We ran PBEsol ΔSCF on HSE06 geometries on a Si atom (bonded to 3 O at 1.63 to 1.65 Å and 1 Si at 2.40 Å; 1.5 Å from the defect's centre; 1.3 Å into the amorphous SiO2 from the interface) at an O vacancy (charge 0; 2.7 Å into the amorphous SiO2 from the interface) in a stack of (001)Si/SiO2 structure (model no. 3) (remark: atoms' shifts narrowly missed their lab check; one small model of the interface; the frozen core made Si's shifts 12% too large in test molecules; includes this model's interface dipole) and found that its Si 2p binding energy shift with respect to the average in the interior of defect-free silicon is 2.85 eV, its initial-state contribution to the Si 2p core-level shift relative to the mean line position inside the defect-free Si is 1.41 eV and its final-state relaxation part of the Si 2p chemical shift vs. the average line inside defect-free silicon is 1.44 eV.
We ran HSE06 ΔSCF on a Si atom (bonded to 3 O at 1.67 to 1.78 Å and 2 C at 1.95 to 2.09 Å; bonded to the added C; 1.2 Å into the amorphous SiO2 from the interface at the C face (000-1) of 4H-SiC) at interstitial C (charge -1; spin moment 1 μB; 0.4 Å into the amorphous SiO2 from the interface at the C face (000-1) of 4H-SiC) in a stack of SiO2 on 4H-SiC(0001) and (000-1) (model 3) (remark: atoms' shifts narrowly missed their lab check; one small model of the interface; the mean of any spin-split line; a lower structure may be missing; the frozen core made Si's shifts 12% too large in test molecules; includes this model's interface dipole; not converged with the cell's size) and found that its Si 2p binding energy minus its average over interior sites of the 4H-SiC without the defect is 0.76 eV.